According to PBEsol+DMFT, a neutral B vacancy (site 3 of 3) in HfFeB4 (Cmmm) (24-atom cell) has a largest local d moment surviving at long times in the paramagnet of 0.238 μ_B and a largest instantaneous d-shell magnetic moment of 1.709 μ_B.
At the DFT-r2SCAN level, lanthanum at the niobium position (La(Nb)) in D022 NbAl₃ (1 out of 9) shows a cell length a of 3.878 Å, a c-axis length of 8.710 Å, an average distance from the dopant site to its 12 nearest neighbors of 2.949 Å and a change in cell volume per atom of 3.853 %.
At the DFT-r2SCAN level, the (112̄0) surface of hexagonal Ba₄PdCuZn₂ intermetallic (P6̄m2) (film thickness 8.9 Å) shows a mean distance to the closest neighbouring atom of 2.863 Å, a separation of the film's two opposite outermost atomic planes of 6.893 Å and a separation of the closest pair of atoms of 2.446 Å.
At the DFT-HSE06 level, tetragonal Fe₄Co₃PtNi₂ intermetallic (P4mm) shows a magnetic moment per atom of 1.99 Bohr magnetons per atom.
At the DFT-r2SCAN level, the (112̄0) surface of rhombohedral lithium nitride LiN₃ (R3̄m) (film thickness 9.7 Å) shows a mean distance to the closest neighbouring atom of 1.409 Å, a separation of the film's two opposite outermost atomic planes of 8.184 Å and a separation of the closest pair of atoms of 1.176 Å.
At the PBEsol+DMFT level, arsenic at the silicon position (As(Si)) in orthorhombic hafnium manganese silicide HfMnSi (Pnma) (25% As-doped) shows a largest local d moment surviving at long times in the paramagnet of 1.863 μ_B and a largest instantaneous d-shell magnetic moment of 2.573 μ_B.
At the DFT-r2SCAN level, barium at the strontium position (Ba(Sr)) in hexagonal SrHg₃ intermetallic (P6₃/mmc) (16.7% Ba-doped) shows a cell length a of 7.040 Å, a c-axis length of 5.201 Å, an average distance from the dopant site to its 12 nearest neighbors of 3.530 Å and a change in cell volume per atom of 1.809 %.
At the mBEEF level, a neutral gallium antisite on the molybdenum site (Ga(Mo)) (site 3 of 3) in trigonal titanium molybdenum gallium carbide TiMo₃Ga₂C₂ (P3m1) (vs. pure elements, 32 atoms/cell) (remark: doubtful: it includes the strain energy of another functional's geometry) shows an E_form of 2.30 eV.
According to DFT-r2SCAN, a (112̄0) thin film of hafnium zirconium bismuth antimonide HfZrBiSb (with a thickness of about 10 Å) has a DOS within ~0.2 eV of EF of 0.607 states/eV per atom.
According to MS1, the (110) surface of tetragonal VRh₈ intermetallic (I4/mmm) (film thickness 11.3 Å) (remark: doubtful: it includes the strain energy of another functional's geometry) has a γ_surf of 2.57 J/m2.
According to DFT-r2SCAN, magnesium at the tin position (Mg(Sn)) in tetragonal barium nickel tin antimonide BaNi₂SnSb (P4/nmm) (25% Mg-doped) has a DOS within ~0.4 eV of EF of 0.737 states/eV per atom.
At the DFT-HSE06 level, tungsten at the molybdenum position (W(Mo)) (site 1 of 4) in tetragonal NbMo₇ intermetallic (P4/mmm) (1 out of 28) shows a substitution energy of -0.05 eV.
According to DD-PBE0, a neutral oxygen vacancy (V(O)) (next to 1 As and 2 Co) in orthorhombic CoAsO₄ (Pnc2) (48-atom simulation cell) has a computed largest gap near EF of 1.969 eV and a computed electronic gap between occupied and empty levels of 1.969 eV.
According to DFT-PBEsol, a (11-20) film of IrCo2Ni (about 8 Å thick) has a magnetic moment per atom of 1.17 Bohr magnetons per atom.
At the DFT-r2SCAN level, cubic Ti₂NbSn intermetallic (Fm3̄m) shows a DOS within ~0.4 eV of EF of 0.725 states/eV per atom.
At the DFT-r2SCAN level, the (100) surface of NiCu3 (I4/mmm) (3.6 Å film) shows a DOS within ~0.2 eV of EF of 0.724 states/eV per atom.